With r2SCAN, we obtain for tetragonal Sr₂Pd₄BiAs₃ in No. 115 an electrons per atom (filled shells, Pd 4d) of 9.4, a band centre from the Fermi level (filled shells, Pd 4d) of -3.20 eV, an electrons per atom (filled shells, Bi 6s) of 1.8, a band centre from the Fermi level (filled shells, Bi 6s) of -11.17 eV, an electrons per atom (filled shells, Bi 6p) of 3.3 and a band centre from the Fermi level (filled shells, Bi 6p) of -3.47 eV.

With r2SCAN, we obtain for monoclinic LiLa₂PtO₆ in No. 14 an electrons per atom (filled shells, La 5d) of 1.1, a band centre from the Fermi level (filled shells, La 5d) of -3.07 eV, an electrons per atom (filled shells, La 4f) of 0.2, a band centre from the Fermi level (filled shells, La 4f) of -2.11 eV, an electrons per atom (filled shells, Pt 5d) of 7.3 and a band centre from the Fermi level (filled shells, Pt 5d) of -4.45 eV.

Calculations on Cr3Co3B4 in Amm2 with r2SCAN yield an electrons per atom (filled shells, Cr 3d) of 5.1, a band centre from the Fermi level (filled shells, Cr 3d) of -2.62 eV, an electrons per atom (filled shells, Co 3d) of 7.8, a band centre from the Fermi level (filled shells, Co 3d) of -2.37 eV, an electrons per atom (filled shells, B 2p) of 2.6 and a band centre from the Fermi level (filled shells, B 2p) of -4.65 eV.

Calculations on monoclinic Li₂Be₂O₃ in No. 15 with r2SCAN yield an electrons per atom (filled shells, O 2p) of 5.2 and a band centre from the valence band top (filled shells, O 2p) of -2.25 eV.

With r²SCAN+rVV10, we obtain for C12H11N3O3 in P-1 an electrons per atom (filled shells, C 2p) of 2.6, a band centre from the valence band top (filled shells, C 2p) of -5.12 eV, an electrons per atom (filled shells, H 1s) of 0.6, a band centre from the valence band top (filled shells, H 1s) of -5.42 eV, an electrons per atom (filled shells, O 2p) of 4.4 and a band centre from the valence band top (filled shells, O 2p) of -3.81 eV.

Calculations on tetragonal Mg₅Pd₂AuIn₂ in No. 127 with r2SCAN yield an electrons per atom (filled shells, Pd 4d) of 9.7, a band centre from the Fermi level (filled shells, Pd 4d) of -3.34 eV, an electrons per atom (filled shells, Au 5d) of 9.8, a band centre from the Fermi level (filled shells, Au 5d) of -5.32 eV, an electrons per atom (filled shells, In 5s) of 1.5 and a band centre from the Fermi level (filled shells, In 5s) of -5.19 eV.

Calculations on triclinic C₂₄H₂₄N₁₀O₂Pd in No. 2 with r²SCAN+rVV10 yield an electrons per atom (filled shells, N 2p) of 3.6, a band centre from the valence band top (filled shells, N 2p) of -4.46 eV, an electrons per atom (filled shells, H 1s) of 0.6 and a band centre from the valence band top (filled shells, H 1s) of -6.97 eV.

Calculations on orthorhombic PbPuO₄ in No. 57 with r²SCAN+U yield an electrons per atom (filled shells, Pu 5f) of 4.7, a band centre from the valence band top (filled shells, Pu 5f) of -2.11 eV, an electrons per atom (filled shells, O 2p) of 4.5 and a band centre from the valence band top (filled shells, O 2p) of -2.84 eV.

Calculations on orthorhombic Ti₃Ni₂ in No. 47 with r2SCAN yield an electrons per atom (filled shells, Ti 3d) of 3.0, a band centre from the Fermi level (filled shells, Ti 3d) of -1.82 eV, an electrons per atom (filled shells, Ni 3d) of 8.8 and a band centre from the Fermi level (filled shells, Ni 3d) of -2.55 eV.

Calculations on SrPtCuAl5 in Imm2 with r2SCAN yield an electrons per atom (filled shells, Pt 5d) of 9.1, a band centre from the Fermi level (filled shells, Pt 5d) of -4.56 eV, an electrons per atom (filled shells, Cu 3d) of 9.7, a band centre from the Fermi level (filled shells, Cu 3d) of -4.08 eV, an electrons per atom (filled shells, Al 3p) of 2.3 and a band centre from the Fermi level (filled shells, Al 3p) of -3.55 eV.

With r2SCAN, we obtain for monoclinic RaY₂F₈ in No. 12 an electrons per atom (filled shells, Y 4d) of 0.9, a band centre from the valence band top (filled shells, Y 4d) of -2.22 eV, an electrons per atom (filled shells, F 2p) of 5.6 and a band centre from the valence band top (filled shells, F 2p) of -1.39 eV.

With r2SCAN, we obtain for orthorhombic Ni₆ZnB₂ in No. 71 an electrons per atom (filled shells, Ni 3d) of 8.9, a band centre from the Fermi level (filled shells, Ni 3d) of -2.12 eV, an electrons per atom (filled shells, Zn 3d) of 9.9, a band centre from the Fermi level (filled shells, Zn 3d) of -7.56 eV, an electrons per atom (filled shells, B 2p) of 2.8 and a band centre from the Fermi level (filled shells, B 2p) of -5.34 eV.